First-principles data

[r²SCAN+rVV10] bare wz-ZnO(10-10) surface, reaction SiCl3* → SiCl2* + Cl* (further dissociation; following Si2Cl6 → SiCl3* + SiCl3*; the grafted Si is bonded to one O of the surface; SiCl3 = trichlorosilyl), lateral cell area of 1.34 nm²: bond distance of the new Cl-Zn bond in the product state = 2.36 Å, bond distance of the new Si-O bond in the product state = 1.63 Å
[r²SCAN+rVV10] ZnF2(110), ligand transfer F* + SiCl3(CH3) → Cl* + SiFCl2(CH3), which hands Cl to a top Zn atom (originally bonded to 5 F), A = 1.65 nm² per surface cell: Cl-Zn distance of the newly formed bond in the product = 2.53 Å